* ruthenium interstitial in amorphous Ti42Si8N50, relaxed from the largest voids, mean over sites: PBEsol on r2SCAN geometries (remark: the same calculation in r2SCAN missed its lab check; a learned potential made the glass; some hops end in hardly any well; single hops understate the barrier to diffusion) barrier of the easiest single hop 0.98 eV, solution energy at the easiest hop's saddle (against bulk Ru) 1.45 eV
* iridium interstitial in amorphous WN, relaxed from the largest voids, mean over sites: PBEsol on r2SCAN geometries (remark: the same calculation in r2SCAN missed its lab check; a learned potential made the glass; the glass settled further at some sites; other atoms move most in some hops; single hops understate the barrier to diffusion) barrier of the easiest single hop 1.53 eV, solution energy at the easiest hop's saddle (against bulk Ir) 2.10 eV
* ruthenium interstitial in amorphous TaC, relaxed from the largest voids, mean over sites: PBEsol on r2SCAN geometries (remark: the same calculation in r2SCAN missed its lab check; a learned potential made the glass; the glass settled further at some sites; other atoms move most in some hops; single hops understate the barrier to diffusion) barrier of the easiest single hop 1.32 eV, solution energy at the easiest hop's saddle (against bulk Ru) 0.80 eV
* an extra W atom in amorphous W2N, relaxed from the largest voids, mean over sites: r²SCAN (remark: this method missed its lab check; a learned potential made the glass; the glass settled further at some sites; single hops understate the barrier to diffusion) barrier of the easiest single hop 1.68 eV, solution energy at the easiest hop's saddle (against bulk W) 2.26 eV
* tin interstitial in amorphous Ti42C17N41, relaxed from the largest voids, mean over sites: PBEsol on r2SCAN geometries (remark: the same calculation in r2SCAN missed its lab check; a learned potential made the glass; some hops end in hardly any well; the glass settled further at some sites; single hops understate the barrier to diffusion) barrier of the easiest single hop 1.47 eV, solution energy at the easiest hop's saddle (against bulk Sn) 2.23 eV
* copper interstitial in amorphous Ta50N32O18, relaxed from the largest voids, mean over sites: r²SCAN (remark: this method missed its lab check; a learned potential made the glass; the glass settled further at some sites; single hops understate the barrier to diffusion) barrier of the easiest single hop 0.76 eV, solution energy at the easiest hop's saddle (against bulk Cu) 1.82 eV
* ruthenium interstitial in amorphous Ta2N, relaxed from the largest voids, mean over sites: PBEsol on r2SCAN geometries (remark: the same calculation in r2SCAN missed its lab check; a learned potential made the glass; other atoms move most in some hops; the glass settled further at some sites; single hops understate the barrier to diffusion) barrier of the easiest single hop 1.61 eV, solution energy at the easiest hop's saddle (against bulk Ru) 1.66 eV
* rhodium interstitial in amorphous W64B20N16, relaxed from the largest voids, mean over sites: r²SCAN (remark: this method missed its lab check; a learned potential made the glass; single hops understate the barrier to diffusion) barrier of the easiest single hop 1.83 eV, solution energy at the easiest hop's saddle (against bulk Rh) 2.01 eV
* tungsten interstitial in amorphous Ta4N5, relaxed from the largest voids, mean over sites: RPBE on r2SCAN geometries (remark: the same calculation in r2SCAN missed its lab check; a learned potential made the glass; the glass settled further at some sites; single hops understate the barrier to diffusion) barrier of the easiest single hop 1.68 eV, solution energy at the easiest hop's saddle (against bulk W) 3.14 eV
* gold interstitial in amorphous Ti37Al27C36, relaxed from the largest voids, mean over sites: PBEsol on r2SCAN geometries (remark: the same calculation in r2SCAN missed its lab check; a learned potential made the glass; single hops understate the barrier to diffusion) barrier of the easiest single hop 0.89 eV, solution energy at the easiest hop's saddle (against bulk Au) 0.31 eV
* an extra La atom in amorphous Ta36Si14N50, relaxed from the largest voids, mean over sites: PBEsol on r2SCAN geometries (remark: the same calculation in r2SCAN missed its lab check; a learned potential made the glass; other atoms move most in some hops; the glass settled further at some sites; single hops understate the barrier to diffusion) barrier of the easiest single hop 3.25 eV, solution energy at the easiest hop's saddle (against bulk La) 1.18 eV
* tantalum interstitial in amorphous Ti42Si8N50, relaxed from the largest voids, mean over sites: r²SCAN (remark: this method missed its lab check; a learned potential made the glass; single hops understate the barrier to diffusion) barrier of the easiest single hop 1.91 eV, solution energy at the easiest hop's saddle (against bulk Ta) 1.73 eV
* iridium interstitial in amorphous Ta50N32O18, relaxed from the largest voids, mean over sites: r²SCAN (remark: this method missed its lab check; a learned potential made the glass; the glass settled further at some sites; single hops understate the barrier to diffusion) barrier of the easiest single hop 1.76 eV, solution energy at the easiest hop's saddle (against bulk Ir) 2.41 eV
* copper interstitial in amorphous Cu50Ta50, relaxed from the largest voids, mean over sites: r²SCAN (remark: this method missed its lab check; a learned potential made the glass; single hops understate the barrier to diffusion) barrier of the easiest single hop 0.92 eV
* aluminum interstitial in amorphous Ru70Ta30, relaxed from the largest voids, mean over sites: PBEsol on r2SCAN geometries (remark: the same calculation in r2SCAN missed its lab check; a learned potential made the glass; single hops understate the barrier to diffusion) barrier of the easiest single hop 1.35 eV
* niobium interstitial in amorphous Ta2N, relaxed from the largest voids, mean over sites: RPBE on r2SCAN geometries (remark: the same calculation in r2SCAN missed its lab check; a learned potential made the glass; other atoms move most in some hops; the glass settled further at some sites; single hops understate the barrier to diffusion) barrier of the easiest single hop 2.08 eV, solution energy at the easiest hop's saddle (against bulk Nb) 1.92 eV